Computed values

PBEsol on rescaled r2SCAN geometries predicts that an unsupported 0.78-nm-thick nanosheet with (111) faces, made of Al1 Ru1 in Pm3̄m, cubic (9 atomic planes, Al termination on each side, ordered Cl adsorption on the top surface at 6.5 atoms nm⁻², [12̄1] transport at 300 K) (remark: not checked against measurements) has a Sharvin conductance per unit width of 5.12 G₀/nm, an area-specific ballistic conductance G_bal/A of 0.513 ×10¹⁵ S/m², a conductance per unit cross section relative to bulk in the ballistic limit of 0.373, a conductivity ratio σ/σ_bulk assuming equal, constant relaxation times of 0.200 and a ballistic conductance normalised by that of the bare film for the same transport direction of 0.958.